DFT results

Formula & System & Functional & Remark & Mean ICOHP of the intact back bonds to Mo, O before the modification (surface Mo bonded to 2 F of the added atoms) [eV] & Mean ICOHP of the intact back bonds to Mo, O after the modification (surface Mo bonded to 2 F of the added atoms) [eV] \\
\hline
Mo(110) precovered with 0.5 ML O in threefold hollow sites (2×1), with 14.3 F/nm² then adsorbed & 1.12 nm² surface cell & r2SCAN+rVV10 & a rebuilt layer, which a real surface needn't reach; from a provisional projection & -2.18 & -1.98 \\